DFT results

We ran rev-vdW-DF2 on B4N2PAs [Pmm2] and found that its DOS within ~0.2 eV of E$_F$ is 0.032 states/eV per atom.
We ran r2SCAN on Ga$_2$Al$_5$As$_7$ [R3m, no. 160] and found that its hole effective mass (harmonic mean over directions) is 0.249 m_e.
We ran PET-OMat-S (machine-learned potential) on Li$_3$AgSc$_8$Ni$_4$ [I4/mmm, no. 139] and found that its lowest zone-center optical phonon frequency (negative if imaginary) is 58.90 cm⁻¹.
When MnNi2Bi3S6 [C2/m] is calculated with r2SCAN (remark: doubtful: it includes the strain energy of another functional's geometry), the ΔH$_f$ is -0.4 eV/atom.
We ran HSE06 on CrSn$_2$ [P6$_2$22, no. 180] (+1.5% (0001) biaxial strain) and found that its DOS within ~0.2 eV of E$_F$ is 0.448 states/eV per atom, its spin polarization around the Fermi energy is -9.75 % and its largest single-site spin moment (m$_{max}$) is 3.764 μ_B.
We ran PBEsol on MnPtS2 [R-3m] (spins alternating (11-20) planes) and found that its DOS within ~0.4 eV of E$_F$ is 0.796 states/eV per atom, its largest single-site spin moment (m$_{max}$) is 1.750 μ_B and its energy relative to the FM-initialized state is 185.3 meV per Mn atom.
When Ag$_2$B$_2$S$_3$Se [C2, no. 5] (C2 ordered phase, 54% dissimilar pairs) is calculated with r2SCAN (remark: doubtful: a label or description may not fit the structure that was computed), the total energy with respect to the C2 configuration with 46% unlike-atom pairs is 0.007 meV per atom.
When Ba$_2$Mg$_6$SnSi$_2$ [Cm, no. 8] is calculated with PBEsol, the DOS within ~0.4 eV of E$_F$ is 0.398 states/eV per atom.